Simulation summary

When a W atom (bonded to 6 F, and to O of the surface) of intact adsorbed WF6 on AlN(10$\bar{1}$0) with 1 ML of OH on Al and 1 ML of H on N (1 ML = one per top-layer atom of that element) (coverage 1.08 per nm²) is calculated with r²SCAN ΔSCF on r²SCAN+rVV10 geometries (remark: not checked against measurements; the surface is metastable, as it has a lower form; partly dissociated, with a bond stretched by over 18%; at best metastable, as a reacted form is lower; a bond of the surface opens; less sure, as electrons probably drifted into a level that the hole pulls down; less sure for a transition metal in a compound), the core-level W 4f7/2 binding-energy shift (relative to W bonded to 6 F in gaseous WF6) is -3.55 eV and the final-state (screening) part of the W 4f7/2 shift (relative to W bonded to 6 F in gaseous WF6) is -1.86 eV.
We ran r²SCAN ΔSCF on r²SCAN+rVV10 geometries on a W atom (in Cl3W; bonded to 3 Cl, and to 3 Pt of the surface) of the adsorbed product of the step WCl4* → WCl3* + Cl* (earlier: WCl5 dissociates at its bond to Cl) on clean Pt(111) (coverage 0.94 per nm²) (remark: not checked against measurements; the program warned about the relaxation's electronic state; the product may have lower forms; less sure for a transition metal in a compound) and found that its core-level W 4f7/2 binding-energy shift (relative to W bonded to 6 F in gaseous WF6, after adding the adsorbate-free surface's work function) is -6.94 eV, its initial-state part of the W 4f7/2 shift (relative to W bonded to 6 F in gaseous WF6, after adding the adsorbate-free surface's work function) is -2.55 eV and its final-state (screening) part of the W 4f7/2 shift (relative to W bonded to 6 F in gaseous WF6, after adding the adsorbate-free surface's work function) is -4.39 eV.
When a W atom (in C10H24N3W; bonded to 3 N, and to N of the surface) of the adsorbed product of the step W(NtBu)2(NMe2)2 → W(NtBu)2(NMe2)* + NMe2* on bare TiN (100) substrate (coverage 0.86 per nm²) is calculated with RPBE ΔSCF on r²SCAN+rVV10 geometries (remark: not checked against measurements; the product may have lower forms; less sure for a transition metal in a compound), the core-level W 4f7/2 binding-energy shift (relative to W bonded to 4 N in gaseous W(NtBu)2(NMe2)2, after adding the adsorbate-free surface's work function) is -2.81 eV.